Simulation summary

NbGaAl<sub>2</sub> [I-4m2]
functional: DFT-r2SCAN
λ at the reflectance dip: 520 nm
reflectance R(λ<sub>dip</sub>): 50 %

SrRhBi3 [Pmn21]
functional: r2SCAN+rVV10
λ at the reflectance dip: 520 nm
reflectance R(λ<sub>dip</sub>): 49 %